Simulation summary

| Crystal | Method | Remark | Result |
|---|---|---|---|
| Pd adatom on free-standing h-BN monolayer containing a four-atom nanopore (one N and its three nearest neighbours) with O in place of its 6 rim atoms | HSE06+rVV10 on r2SCAN+rVV10 geometries | not checked against measurements | penetration barrier through the sheet from the landing site 0.09 eV |
| single Sn atom on free-standing monolayer 1H-MoSe2 with a V_MoSe3 vacancy complex (one Mo and three neighbouring Se, cut from the upper face) | RPBE on r2SCAN+rVV10 geometries | not checked against measurements; the top is a crossing of two electronic states; assumes that the spin changes freely; leaving the opening costs more | crossing barrier from the upper face to the lower face, with the landed adatom as initial state 0.34 eV; through-sheet diffusion barrier from below, starting at the landing site 0.41 eV |
| Cr single atom on pristine GaS monolayer, free-standing | RPBE on r2SCAN+rVV10 geometries | not checked against measurements | penetration barrier through the sheet from the landing site 1.09 eV; ΔE‡ for passage through the sheet from the most stable site 1.23 eV |
| Pb single atom on pristine 1T-phase HfS2 monolayer, free-standing | HSE06+rVV10 on r2SCAN+rVV10 geometries | not checked against measurements; may not be converged; assumes that the spin changes freely | penetration barrier through the sheet from the landing site 4.82 eV |
| Sb single atom on pristine 1T-phase PtS2 monolayer, free-standing | rev-vdW-DF2 on r2SCAN+rVV10 geometries | not checked against measurements | penetration barrier through the sheet from the landing site 2.87 eV |
| one Pd adatom on free-standing graphene with a H-saturated four-atom hole (one C and its three neighbours removed), one H per each of 6 edge atoms | HSE06+rVV10 on r2SCAN+rVV10 geometries | not checked against measurements; leaving the opening costs more | penetration barrier through the sheet from the landing site 0.54 eV |
| Sn single atom on pristine GaSe monolayer, free-standing | rev-vdW-DF2 on r2SCAN+rVV10 geometries | not checked against measurements; may not be converged; assumes that the spin changes freely | penetration barrier through the sheet from the landing site 1.39 eV |
| lone iron atom on a free-standing one-layer 1H-TaS2 membrane with one missing S atom in the top face | rev-vdW-DF2 | not checked against measurements | crossing barrier from the upper face to the lower face, with the landed adatom as initial state 1.52 eV; through-sheet diffusion barrier from below, starting at the landing site 1.78 eV |
| one Zn atom on free-standing pristine monolayer GaSe | RPBE on r2SCAN+rVV10 geometries | not checked against measurements | penetration barrier through the sheet from the landing site 2.43 eV |
| lone Rh atom on a substrate-free pristine 1H-MoTe2 single layer | rev-vdW-DF2 on r2SCAN+rVV10 geometries | not checked against measurements; a trap on the path costs more to leave | penetration barrier through the sheet from the landing site 0.79 eV |
| Mn/h-BN free-standing monolayer with a pentagon-heptagon grain boundary, tilt angle 21.8°, homoelemental B-B bonds (one Mn atom) | r2SCAN+rVV10 | not checked against measurements; assumes that the spin changes freely | crossing barrier from the upper face to the lower face, with the landed adatom as initial state 2.53 eV; through-sheet diffusion barrier from below, starting at the landing site 2.48 eV |
| one niobium atom on an unsupported, defect-free hexagonal bilayer of SiO2 | rev-vdW-DF2 on r2SCAN+rVV10 geometries | not checked against measurements | penetration barrier through the sheet from the landing site 0.64 eV; ΔE‡ for passage through the sheet from the most stable site 1.66 eV |
| one Ga atom on free-standing monolayer 1T-ZrS2 with one S vacancy in the upper face | r2SCAN+rVV10 | not checked against measurements | crossing barrier from the upper face to the lower face, with the landed adatom as initial state 2.20 eV; through-sheet diffusion barrier from below, starting at the landing site 2.09 eV |
| lone Cs atom on a substrate-free pristine 1H-WSe2 single layer | RPBE on r2SCAN+rVV10 geometries | not checked against measurements | penetration barrier through the sheet from the landing site 11.78 eV |
| one Rh atom on free-standing pristine monolayer 1T-HfSe2 | rev-vdW-DF2 on r2SCAN+rVV10 geometries | not checked against measurements; may not be converged | penetration barrier through the sheet from the landing site 1.41 eV |
| lone Zn atom on a substrate-free pristine 1H-WSe2 single layer | r2SCAN+rVV10 | not checked against measurements | penetration barrier through the sheet from the landing site 4.05 eV |
| one tungsten atom on an unsupported 1H-WSe2 monolayer with two neighbouring selenium vacancies on the upper side | HSE06+rVV10 on r2SCAN+rVV10 geometries | not checked against measurements; from below, a trap on the path costs more to leave; leaving the opening costs more | crossing barrier from the upper face to the lower face, with the landed adatom as initial state 1.53 eV |
| single Co atom on free-standing monolayer 1H-WSe2 with one Se of the top layer substituted by O | rev-vdW-DF2 on r2SCAN+rVV10 geometries | not checked against measurements; assumes that the spin changes freely | crossing barrier from the upper face to the lower face, with the landed adatom as initial state 1.16 eV; through-sheet diffusion barrier from below, starting at the landing site 1.55 eV; ΔE‡ for passage through the sheet from the most stable site 1.69 eV |
| Cu adatom on freestanding h-BN monolayer with a B vacancy, biaxially stretched by 6% | RPBE on r2SCAN+rVV10 geometries | not checked against measurements; leaving the opening costs more | penetration barrier through the sheet from the landing site 0.21 eV |
| InSe monolayer, free-standing, with one top-side Se point vacancy and one Mo atom | rev-vdW-DF2 on r2SCAN+rVV10 geometries | not checked against measurements; a trap on the path costs more to leave; from below, a trap on the path costs more to leave; the highest hop lies on one face, not in the crossing; leaving the opening costs more | crossing barrier from the upper face to the lower face, with the landed adatom as initial state 1.08 eV; through-sheet diffusion barrier from below, starting at the landing site 0.08 eV |
| single-atom Na on a suspended graphene sheet with a 4N-substituted divacancy rim | rev-vdW-DF2 on r2SCAN+rVV10 geometries | not checked against measurements; leaving the opening costs more | penetration barrier through the sheet from the landing site 1.01 eV |
| one iridium atom on an unsupported 1T-phase TiS2 monolayer with one sulfur vacancy on the upper side | r2SCAN+rVV10 | not checked against measurements; assumes that the spin changes freely | crossing barrier from the upper face to the lower face, with the landed adatom as initial state 1.10 eV; through-sheet diffusion barrier from below, starting at the landing site 1.75 eV |
| one molybdenum atom on an unsupported 1H-WSe2 monolayer with two neighbouring selenium vacancies on the upper side | rev-vdW-DF2 on r2SCAN+rVV10 geometries | not checked against measurements; the top is a crossing of two electronic states; from below, a trap on the path costs more to leave; assumes that the spin changes freely; this method shows no barrier at that structure | through-sheet diffusion barrier from below, starting at the landing site -0.23 eV |
| one Bi atom on ideal, vacancy-free freestanding monolayer graphene | RPBE on r2SCAN+rVV10 geometries | not checked against measurements | penetration barrier through the sheet from the landing site 13.27 eV |
| one Ru atom on free-standing monolayer 1H-MoS2 with two neighbouring empty S columns | RPBE on r2SCAN+rVV10 geometries | not checked against measurements; assumes that the spin changes freely; leaving the opening costs more | penetration barrier through the sheet from the landing site 1.58 eV |
| lone Mg atom on a substrate-free pristine 1H-WSe2 single layer | HSE06+rVV10 on r2SCAN+rVV10 geometries | not checked against measurements | penetration barrier through the sheet from the landing site 3.74 eV |
| one Mo adatom on unsupported graphene with a hexagonal hexavacancy, one whole carbon ring taken out | r2SCAN+rVV10 | not checked against measurements; the atom falls into the opening, which then holds it; leaving the opening costs more | penetration barrier through the sheet from the landing site 0.00 eV |
| one K atom on free-standing pristine monolayer GaSe | HSE06+rVV10 on r2SCAN+rVV10 geometries | not checked against measurements | penetration barrier through the sheet from the landing site 2.95 eV |
| one Pd atom on free-standing monolayer 1H-WSe2 with two neighbouring Se vacancies in the upper face | r2SCAN+rVV10 | not checked against measurements | crossing barrier from the upper face to the lower face, with the landed adatom as initial state 4.48 eV; through-sheet diffusion barrier from below, starting at the landing site 2.17 eV |
| lone ruthenium adatom on suspended monolayer graphene with a subnanometre one-ring pore (six C atoms removed) whose 6 edge atoms are each capped by one fluorine atom | r2SCAN+rVV10 | not checked against measurements; a trap on the path costs more to leave; the highest hop lies on one face, not in the crossing | penetration barrier through the sheet from the landing site 1.22 eV |
| single Na atom on a freestanding h-BN sheet, one layer thick, with one B atom removed | RPBE on r2SCAN+rVV10 geometries | not checked against measurements; leaving the opening costs more | penetration barrier through the sheet from the landing site 2.94 eV |
| Ta single atom on pristine 1T-phase TiS2 monolayer, free-standing | r2SCAN+rVV10 | not checked against measurements; a trap on the path costs more to leave | penetration barrier through the sheet from the landing site 0.79 eV |